Calculated properties

Within r²SCAN, ordered Rb0.4Na0.6N3 (space group C2/m, monoclinic) is found to have a formation energy per atom of -0.13 eV per atom.
Within r²SCAN, InZnNi4 (space group Amm2, orthorhombic) is found to have a crystallographic density D_x of 9.31 g cm⁻³, an energy relative to competing phases of 80 meV atom⁻¹, an atomization energy per atom of 3.83 eV per atom and a N(E_F) of 0.67 per eV per atom.